Computed values

Formula, Space group, System, Functional, Remark, Work function [eV]
Ca2O8Ru3, "C2/m, No. 12", "(110) facet, 9.9 Å thick film", GGA-PBEsol, doubtful, 4.4
AsRh2Sb, "P21/c, No. 14", "(001) facet, 5.8 Å thick film", r2SCAN meta-GGA, -, 4.8
Al2CoNi2, -, "film with its surfaces parallel to the (10-11) planes, roughly 9 angstroms thick, using the ordered phase's crystallographic axes", HSE12s, doubtful, 4.0
Ga2Pd2ScY, "P-3m1, No. 164", "(11-20) facet, 8.8 Å thick film", r2SCAN meta-GGA, -, 4.1